First-principles data

## Ca₂Pd₉Hg (space group #123), (001) surface plane
r2SCAN meta-GGA results
surface formation energy: 1.3 J m-2

## ScTa₂N (space group #139), (110) surface plane
r2SCAN meta-GGA results
surface formation energy: 2.0 J m-2

## KPtGa₄Ge₂ (space group #25), (102) surface plane
r²SCAN+rVV10 results
surface formation energy: 0.8 J m-2

## Nb₂GeN (space group #63), (010) surface plane
r2SCAN meta-GGA results
surface formation energy: 0.9 J m-2

## LiNi₂Sn₂ (space group #164), (112̄0) surface plane, non-spin-polarized
r2SCAN meta-GGA results
surface formation energy: 0.9 J m-2

## VFeSn (space group #216), (311) surface plane
r2SCAN meta-GGA results
surface formation energy: 1.5 J m-2

## LiCu₃ZnSi₂S₇ (space group #9), (332̄) surface plane
r2SCAN meta-GGA results
remark: perhaps lowered by a distortion
surface formation energy: 0.5 J m-2

## Rh₂Pd₆ZnIn₇ (space group #227), (331) surface plane
r²SCAN+rVV10 results
surface formation energy: 1.4 J m-2

## BaSi₂O₅ (space group #14), (001) surface plane
r2SCAN meta-GGA results
surface formation energy: 0.9 J m-2

## RbHf₄Ta₂N₉ (space group #2), (001) surface plane
r2SCAN meta-GGA results
surface formation energy: 0.3 J m-2

## LaNi₂As₂ (space group #62), (113) surface plane, non-spin-polarized
r2SCAN meta-GGA results
surface formation energy: 1.2 J m-2

## La₃CTe (space group #62), (101) surface plane
DFT (PBEsol) results
surface formation energy: 0.6 J m-2

## La₁₆TbIr₁₅O₄₈ (space group #2), (100) surface plane
r2SCAN meta-GGA results
remark: may be polar
surface formation energy: 1.6 J m-2

## Cu₃O₂(O₂) (space group #14), (100) surface plane
r²SCAN+U+rVV10 results
surface formation energy: 1.4 J m-2

## Ni3Rh2 (space group Immm), (015) surface
r2SCAN meta-GGA results
surface formation energy: 2.0 J m-2

## GaCrO3 (space group C2/m), (40-1) surface
r2SCAN meta-GGA results
surface formation energy: 1.2 J m-2

## Al2C (space group P63/mmc), (20-21) surface
r2SCAN meta-GGA results
surface formation energy: 1.6 J m-2

## GdAg₁₁GaAs₃Se₁₆ (space group #8), (001) surface plane
r2SCAN meta-GGA results
remark: may be polar
surface formation energy: 0.2 J m-2

## Lu₂Sc₄WN₈ (space group #12), (010) surface plane
DFT-LDA results
surface formation energy: 2.6 J m-2

## Y₇Ni₂₂ (space group #225), (110) surface plane
r2SCAN meta-GGA results
surface formation energy: 1.8 J m-2

## Cs₄Bi₂O₅ (space group #63), (112) surface plane
r²SCAN+rVV10 results
surface formation energy: 0.3 J m-2

## LiNbO3-type MgTiO₃, (112̄6) surface plane
DFT (PBEsol) results
remark: may be polar
surface formation energy: 1.6 J m-2

## MgRh2IrGaGe (space group Pnma), (213) surface
r2SCAN meta-GGA results
surface formation energy: 1.3 J m-2

## InSiO₂(AsO₄) (space group #5), (111̄) surface plane
r2SCAN meta-GGA results
remark: may be polar
surface formation energy: 1.1 J m-2

## K2NiF4-type Ca₂GeO₄, (110) surface plane
r²SCAN+rVV10 results
remark: may be polar
surface formation energy: 2.6 J m-2

## PdAgAu (space group Imm2), (013) surface
r2SCAN meta-GGA results
surface formation energy: 1.1 J m-2

## NaIrSeS (space group #156), (101̄2) surface plane
r²SCAN+rVV10 results
surface formation energy: 0.9 J m-2

## KCoGa5 (space group Cmcm), (010) surface, no spin
r²SCAN+rVV10 results
surface formation energy: 0.4 J m-2

## AgCuAl2S4 (space group I-4), (110) surface
r²SCAN+rVV10 results
surface formation energy: 1.0 J m-2

## Ag2S (space group P212121), (100) surface
r2SCAN meta-GGA results
surface formation energy: 0.3 J m-2

## Sc₄WRu₅ (space group #83), (310) surface plane
r2SCAN meta-GGA results
surface formation energy: 2.4 J m-2

## PbGaF5 (space group P212121), (100) surface
r2SCAN meta-GGA results
surface formation energy: 0.2 J m-2